At the MACE-MPA-0 (machine-learned potential) level, Ag3Rh3Ni6Al4 (space group Cm) shows a VRH shear modulus G of 49.75 GPa, a Young's modulus E in the Hill approximation of 134.4 GPa, a Poisson's ratio (Voigt–Reuss–Hill average) of 0.351, an aggregate compressional wave velocity V_P of 5.071 km/s, a transverse elastic wave velocity in the polycrystal of 2.429 km/s and a Debye temperature Θ_D from the average sound velocity of 342.0 K. According to MACE-MPA-0 (machine-learned potential), CuCdZn2O4 (space group P3m1) has a VRH shear modulus G of 23.83 GPa, a Young's modulus E in the Hill approximation of 66.78 GPa, a C11 of 144.6 GPa, a C12 of 95.97 GPa, a C13 of 87.97 GPa and a C33 of 184.3 GPa. At the PET-OMat-S (machine-learned potential) level, NaCuCoTeSe (space group P3m1) shows a VRH shear modulus G of 13.99 GPa, a Young's modulus E in the Hill approximation of 37.11 GPa, a C11 of 58.36 GPa, a C12 of 26.21 GPa, a C13 of 24.72 GPa and a C33 of 52.44 GPa. According to PET-OMat-S (machine-learned potential), ScVIr6 (space group P4/mmm) has a VRH shear modulus G of 154.0 GPa, a Young's modulus E in the Hill approximation of 386.7 GPa, a C11 of 467.0 GPa, a C12 of 108.8 GPa, a C13 of 204.6 GPa and a C33 of 406.6 GPa. According to PET-MAD-S 1.6 (machine-learned potential), K3Mg2F7 (space group I4/mmm) has a VRH shear modulus G of 36.47 GPa, a Young's modulus E in the Hill approximation of 91.65 GPa, a C11 of 127.2 GPa, a C12 of 32.15 GPa, a C13 of 33.23 GPa and a C33 of 113.8 GPa. According to PET-OMat-S (machine-learned potential), TiNb3Co8 (space group P3m1) has a VRH shear modulus G of 90.90 GPa, a Young's modulus E in the Hill approximation of 235.7 GPa, a C11 of 346.9 GPa, a C12 of 129.9 GPa, a C13 of 115.4 GPa and a C33 of 324.7 GPa. At the PET-OMAD-S (machine-learned potential) level, Ba4Sn (space group I4/m) (remark: doubtful: it relaxed to a cell whose proportions differ from the given one's by over 8%) shows a VRH shear modulus G of 6.59 GPa, a Young's modulus E in the Hill approximation of 16.21 GPa, a C11 of 13.95 GPa, a C12 of 7.77 GPa, a C13 of 4.36 GPa and a C33 of 32.53 GPa. According to PET-OMat-S (machine-learned potential), A15 V3Sn has a VRH shear modulus G of 19.66 GPa, a Young's modulus E in the Hill approximation of 56.46 GPa, a C11 of 181.4 GPa, a C12 of 129.3 GPa, a C44 of 16.27 GPa and a Poisson's ratio (Voigt–Reuss–Hill average) of 0.436. According to MACE-MPA-0 (machine-learned potential), Co2B3 (space group P6_3/mmc) (remark: doubtful: it relaxed to a cell whose proportions differ from the given one's by over 8%) has a VRH shear modulus G of 80.94 GPa, a Young's modulus E in the Hill approximation of 219.3 GPa, a C11 of 281.1 GPa, a C12 of 219.9 GPa, a C13 of 201.5 GPa and a C33 of 522.0 GPa. At the PET-OMat-S (machine-learned potential) level, Zr3Pd2Si3 (space group Cmcm) shows a VRH shear modulus G of 82.86 GPa, a Young's modulus E in the Hill approximation of 210.3 GPa, a Poisson's ratio (Voigt–Reuss–Hill average) of 0.269, an aggregate compressional wave velocity V_P of 6.141 km/s, a transverse elastic wave velocity in the polycrystal of 3.451 km/s and a Debye temperature Θ_D from the average sound velocity of 444.4 K. At the PET-MAD-S 1.6 (machine-learned potential) level, VMoN2 (space group Pmm2) shows a VRH shear modulus G of 190.4 GPa, a Young's modulus E in the Hill approximation of 468.1 GPa, a Poisson's ratio (Voigt–Reuss–Hill average) of 0.229, an aggregate compressional wave velocity V_P of 8.342 km/s, a transverse elastic wave velocity in the polycrystal of 4.944 km/s and a Debye temperature Θ_D from the average sound velocity of 774.6 K. At the PET-OMat-S (machine-learned potential) level, HgZn3SSe3 (space group Cm) shows a VRH shear modulus G of 24.15 GPa, a Young's modulus E in the Hill approximation of 63.06 GPa, a Poisson's ratio (Voigt–Reuss–Hill average) of 0.305, an aggregate compressional wave velocity V_P of 3.896 km/s, a transverse elastic wave velocity in the polycrystal of 2.062 km/s and a Debye temperature Θ_D from the average sound velocity of 236.8 K. According to MACE-MPA-0 (machine-learned potential), Fe3Rh2PdNi6 (space group Pmm2) has a VRH shear modulus G of 93.75 GPa, a Young's modulus E in the Hill approximation of 242.9 GPa, a Poisson's ratio (Voigt–Reuss–Hill average) of 0.296, an aggregate compressional wave velocity V_P of 5.871 km/s, a transverse elastic wave velocity in the polycrystal of 3.162 km/s and a Debye temperature Θ_D from the average sound velocity of 455.5 K. According to PET-MAD-S 1.6 (machine-learned potential), Zr4PtIn2Ga (space group I4mm) has a VRH shear modulus G of 35.34 GPa, a Young's modulus E in the Hill approximation of 94.60 GPa, a frequency of the highest optical mode at Γ in the computed cell of 230.9 1/cm, a relative energy vs. I4/mmm ordering of -0.582 meV per atom, a Poisson's ratio (Voigt–Reuss–Hill average) of 0.339 and an aggregate compressional wave velocity V_P of 4.055 km/s. At the MACE-MPA-0 (machine-learned potential) level, TaCoRu (space group P6_3/mmc) shows a VRH shear modulus G of 123.1 GPa, a Young's modulus E in the Hill approximation of 324.7 GPa, a Poisson's ratio (Voigt–Reuss–Hill average) of 0.319, an aggregate compressional wave velocity V_P of 5.875 km/s, a transverse elastic wave velocity in the polycrystal of 3.029 km/s and a Debye temperature Θ_D from the average sound velocity of 418.3 K. At the DFT-HSE06 level, Cs2CdF4 (space group I4/mmm) shows a VRH shear modulus G of 14.23 GPa, a Young's modulus E in the Hill approximation of 37.40 GPa, a C11 of 63.35 GPa, a C12 of 19.20 GPa, a C13 of 20.97 GPa and a C33 of 53.56 GPa. At the MACE-MPA-0 (machine-learned potential) level, Lu4P3Bi (space group Pm-3m) shows a VRH shear modulus G of 57.07 GPa, a Young's modulus E in the Hill approximation of 139.5 GPa, a C11 of 207.9 GPa, a C12 of 21.54 GPa, a C44 of 40.65 GPa and a Poisson's ratio (Voigt–Reuss–Hill average) of 0.222. According to PET-OMAD-S (machine-learned potential), Cs2TaSBr5 (space group I4mm) has a VRH shear modulus G of 6.10 GPa, a Young's modulus E in the Hill approximation of 15.60 GPa, a C11 of 24.02 GPa, a C12 of 5.28 GPa, a C13 of 7.95 GPa and a C33 of 16.11 GPa. At the DFT-PBEsol level, CrRu2ZnN (space group P4/mmm) (remark: doubtful) shows a VRH shear modulus G of 130.7 GPa, a Young's modulus E in the Hill approximation of 332.6 GPa, a C11 of 483.1 GPa, a C12 of 148.6 GPa, a Poisson's ratio (Voigt–Reuss–Hill average) of 0.273 and an aggregate compressional wave velocity V_P of 6.734 km/s. According to AM05, Ca2ZnGe (space group Fm-3m) has a VRH shear modulus G of 33.15 GPa, a Young's modulus E in the Hill approximation of 78.97 GPa, a C11 of 75.44 GPa, a C12 of 26.18 GPa, a C44 of 40.45 GPa and a Poisson's ratio (Voigt–Reuss–Hill average) of 0.191. At the PET-MAD-S 1.6 (machine-learned potential) level, Al (space group Pm-3n) shows a VRH shear modulus G of 11.69 GPa, a Young's modulus E in the Hill approximation of 33.41 GPa, a C11 of 143.8 GPa, a C12 of 46.10 GPa, a C44 of 1.72 GPa and a Poisson's ratio (Voigt–Reuss–Hill average) of 0.429. In the lab, Al (Fm-3m) shows a shear modulus of 26 GPa (typical value), a Young's modulus of 70 GPa (bulk) and a Poisson's ratio of 0.33 (>99.5% pure). According to DFT-PBEsol, GdInSe2 (space group R-3m) has a VRH shear modulus G of 23.84 GPa, a Young's modulus E in the Hill approximation of 59.88 GPa, a C11 of 69.94 GPa, a C12 of 18.99 GPa, a C13 of 28.93 GPa and a C33 of 76.60 GPa. According to PET-OMAD-S (machine-learned potential), W2GaC (space group R3m) (constrained to the Nb2GaC lattice) has a VRH shear modulus G of 72.05 GPa, a Young's modulus E in the Hill approximation of 183.1 GPa, a C11 of 226.8 GPa, a C12 of 72.65 GPa, a C13 of 90.14 GPa and a C33 of 240.9 GPa. At the SevenNet-0 (machine-learned potential) level, Ti2Co3Zn (space group P-3m1) shows a VRH shear modulus G of 43.78 GPa, a Young's modulus E in the Hill approximation of 121.8 GPa, a C11 of 253.8 GPa, a C12 of 157.6 GPa, a C13 of 144.4 GPa and a C33 of 280.1 GPa. At the PET-OMat-S (machine-learned potential) level, Cu2InBSe4 (space group Aem2) shows a VRH shear modulus G of 26.24 GPa, a Young's modulus E in the Hill approximation of 69.26 GPa, a frequency of the highest optical mode at Γ in the computed cell of 551.2 1/cm, a relative energy vs. I-4 ordering of 27.39 meV per atom, a Poisson's ratio (Voigt–Reuss–Hill average) of 0.320 and an aggregate compressional wave velocity V_P of 4.215 km/s. At the MACE-MPA-0 (machine-learned potential) level, MnFeRhGe (space group F-43m) shows a VRH shear modulus G of 68.30 GPa, a Young's modulus E in the Hill approximation of 182.6 GPa, a C11 of 234.6 GPa, a C12 of 162.4 GPa, a C44 of 104.5 GPa and a Poisson's ratio (Voigt–Reuss–Hill average) of 0.337. At the DFT-r2SCAN level, Be3Hg3SeTe5 (space group P3m1) shows a VRH shear modulus G of 20.75 GPa, a Young's modulus E in the Hill approximation of 54.53 GPa, a C11 of 71.58 GPa, a C12 of 32.43 GPa, a C13 of 31.12 GPa and a C33 of 115.3 GPa. According to MACE-MPA-0 (machine-learned potential), WPd5Te (space group P4/mmm) has a VRH shear modulus G of 49.67 GPa, a Young's modulus E in the Hill approximation of 132.0 GPa, a C11 of 184.6 GPa, a C12 of 105.9 GPa, a C13 of 102.1 GPa and a C33 of 167.0 GPa. According to PET-OMAD-S (machine-learned potential), In6PSb5 (space group Pmm2) has a VRH shear modulus G of 20.00 GPa, a Young's modulus E in the Hill approximation of 52.04 GPa, a Poisson's ratio (Voigt–Reuss–Hill average) of 0.301, an empirical Vickers hardness estimate of 3.020 GPa, an aggregate compressional wave velocity V_P of 3.544 km/s and a transverse elastic wave velocity in the polycrystal of 1.890 km/s. At the PET-OMAD-S (machine-learned potential) level, Nb3Se (space group Pm-3n) shows a VRH shear modulus G of 80.80 GPa, a Young's modulus E in the Hill approximation of 207.4 GPa, a C11 of 279.8 GPa, a C12 of 99.87 GPa, a C44 of 75.20 GPa and a Poisson's ratio (Voigt–Reuss–Hill average) of 0.284. According to DFT-r2SCAN, germanium diselenide (space group P3_121) (remark: doubtful: the cell is unstable against strain in DFT) has a VRH shear modulus G of 12.20 GPa, a Young's modulus E in the Hill approximation of 31.58 GPa, a C11 of 37.86 GPa, a C12 of 19.57 GPa, a C13 of 9.98 GPa and a C33 of 83.20 GPa. Experiment gives GeSe2 (amorphous) a shear modulus of 10 GPa and a Young's modulus of 27.5 GPa. At the SevenNet-l3i5 (machine-learned potential) level, PrLi2In (space group Fm-3m) shows a VRH shear modulus G of 17.47 GPa, a Young's modulus E in the Hill approximation of 46.18 GPa, a C11 of 62.78 GPa, a C12 of 33.29 GPa, a C44 of 19.57 GPa and a Poisson's ratio (Voigt–Reuss–Hill average) of 0.322.